reaction Ru(PhEt)(chd)* → Ru(cyclo[CH2CHCHCHCHCH])(PhEt)* + H* on Ru(10-15), PhEt: ethylbenzene, chd: 1,3-cyclohexadiene by harmonic transition-state theory on optB88-vdW//rev-vdW-DF2 (remark: the same calculation in rev-vdW-DF2 missed its lab check on barriers) => log10 of the backward rate constant in s⁻¹ (300 °C, per site at unit coverages) 7.0, log10 of the reaction probability per collision from the gas (300 °C) 0.0
Langmuir–Hinshelwood step TaCl4(ad) + Al(CH3CH(CH2)CH3)3Cl(ad) → Ta(CH3CH(CH2)CH3)Cl4(ad) + Al(CH3CH(CH2)CH3)2Cl(ad) on Al-terminated Al3Ta(110) by harmonic transition-state theory on optB88-vdW//rev-vdW-DF2 (remark: the same calculation in rev-vdW-DF2 missed its lab check on barriers; a pose with a barely broken bond is lower; the surface itself rearranges) => log10 of the backward rate constant in s⁻¹ (300 °C, per site at unit coverages) -0.7
fragmentation of adsorbed CH3CH into CH3 and CH adspecies on Si-terminated t-MoSi2(112) by harmonic transition-state theory on rev-vdW-DF2 (remark: this method missed its lab check on barriers; the surface itself rearranges) => log10 of the backward rate constant in s⁻¹ (300 °C, per site at unit coverages) -9.4
surface step BH3* + Cl* → BH2* + HCl* on an Rh(111) slab carrying 4.0 preadsorbed Cl atoms per nm², supercell area of 1.01 nm² by harmonic transition-state theory on r2SCAN+rVV10//rev-vdW-DF2 (remark: the same calculation in rev-vdW-DF2 missed its lab check on clean surfaces' barriers; an adsorbed state may be short-lived; only an estimate, as no saddle converged; the slab's lower magnetic state isn't used) => log10 of the backward rate constant in s⁻¹ (300 °C, per site at unit coverages) 11.6
reaction Ti(cyclo[CCHCHCHCHCH])(C6H6)* → Ti(C6H6)* + cyclo[CCHCHCHCHCH]* on Al-terminated γ-TiAl(110) by harmonic transition-state theory on r2SCAN+rVV10//rev-vdW-DF2 (remark: the same calculation in rev-vdW-DF2 missed its lab check on barriers; the energy of spin polarization is rev-vdW-DF2's; the program warned about an electronic state; the slab's lower magnetic state isn't used) => log10 of the backward rate constant in s⁻¹ (300 °C, per site at unit coverages) 9.1
dissociation of Mo(NH)I3* into MoI3* and NH* on Mo/N-terminated β-Mo2N(001) by harmonic transition-state theory on RPBE//rev-vdW-DF2 (remark: only an estimate, as no saddle converged) => log10 of the backward rate constant in s⁻¹ (300 °C, per site at unit coverages) 7.0
decomposition step of surface-bound cyclic C(CH3)(NCH3)N(CH3)SiH to cyclic C(CH3)(NCH3)N(CH3)Si plus adsorbed H on Ir(111) by harmonic transition-state theory on rev-vdW-DF2 (remark: this method missed its lab check on barriers) => log10 of the backward rate constant in s⁻¹ (300 °C, per site at unit coverages) 3.3
CuH* + * → Cu* + H* on Al-terminated θ-CuAl2(001), with * a surface site by harmonic transition-state theory on rev-vdW-DF2 (remark: this method missed its lab check on barriers; the surface itself rearranges; a lower minimum than the products' lies just after the saddle) => log10 of the backward rate constant in s⁻¹ (300 °C, per site at unit coverages) 12.1
the reaction SiIN(CH3)2* → SiN(CH3)2* + I* on Si/Ti-terminated C54-TiSi2(131) (axes a < b < c) by harmonic transition-state theory on r2SCAN+rVV10//rev-vdW-DF2 (remark: the same calculation in rev-vdW-DF2 missed its lab check on barriers; the barrier may be far too high, as the path may not begin at the reactant's lowest pose; the path may not begin at the reactant's pose; the saddle is mainly another motion than the bond's breaking) => log10 of the backward rate constant in s⁻¹ (300 °C, per site at unit coverages) -2.9
the reaction Ta(NH)I3* → Ta(HI)NI2* on N-terminated ε-TaN(10-11) by harmonic transition-state theory on r2SCAN+rVV10//rev-vdW-DF2 (remark: the same calculation in rev-vdW-DF2 missed its lab check on barriers; only an estimate, as no saddle converged; a reactant or product has no intact minimum) => log10 of the backward rate constant in s⁻¹ (300 °C) 12.0
the reaction Al(CH3)3* + CuCl* → Al(CH3)3Cl* + Cu* on Cu(111) by harmonic transition-state theory on r2SCAN+rVV10//rev-vdW-DF2 (remark: the same calculation in rev-vdW-DF2 missed its lab check on barriers; the path may rise further; a lower minimum than the products' lies just after the saddle; only an estimate, as no saddle converged) => log10 of the backward rate constant in s⁻¹ (300 °C, per site at unit coverages) 13.1
the reaction CH2* → CH* + H* on Si-terminated PtSi(011) (axes b < a < c) by harmonic transition-state theory on RPBE//rev-vdW-DF2 (remark: the surface itself rearranges) => log10 of the backward rate constant in s⁻¹ (300 °C, per site at unit coverages) 1.8
surface reaction Co(CO)2(NO)_ads → Co(CO)(NO)_ads + CO_ads on CoSi2(111), Si termination by harmonic transition-state theory on optB88-vdW//rev-vdW-DF2 (remark: the same calculation in rev-vdW-DF2 missed its lab check on barriers; no saddle, as the path falls straight to the products; a reactant or product has no intact minimum) => log10 of the backward rate constant in s⁻¹ (300 °C, per site at unit coverages) 5.6
decomposition of surface-bound SiF2 to surface-bound SiF and F on Mo(110) with 10.7 coadsorbed O atoms per nm², supercell area of 1.12 nm² by harmonic transition-state theory on RPBE//rev-vdW-DF2 (remark: the layer has a lower arrangement that the search missed; the layer rearranges into a higher form than its reference, and a lower one may exist) => log10 of the backward rate constant in s⁻¹ (300 °C, per site at unit coverages) 2.6
elementary step AlI3* + CoCl2* → AlClI3* + CoCl* on Al/Co-terminated CoAl(110) by harmonic transition-state theory on r2SCAN+rVV10//rev-vdW-DF2 (remark: the same calculation in rev-vdW-DF2 missed its lab check on barriers; the energy of spin polarization is rev-vdW-DF2's; the program warned about an electronic state; close to its periodic image, so may depend on the cell's size; may be too high, as its change with spin is borrowed; only an estimate, as no saddle converged; the slab's lower magnetic state isn't used) => log10 of the backward rate constant in s⁻¹ (300 °C, per site at unit coverages) 12.3
*WO2Cl2 → *WOCl2 + *O on t-WSi2(112) (tetragonal phase, Si-terminated) by harmonic transition-state theory on rev-vdW-DF2 (remark: this method missed its lab check on barriers; the surface itself rearranges; an earlier saddle may be higher; it probably has a faster way to split) => log10 of the backward rate constant in s⁻¹ (300 °C, per site at unit coverages) 5.0